Task: estimate the SevenNet-l3i5 (machine-learned potential) result for CdInScO4 (space group R3m).
Answer: lowest optical phonon frequency at Γ (imaginary shown as negative) 58.23 cm⁻¹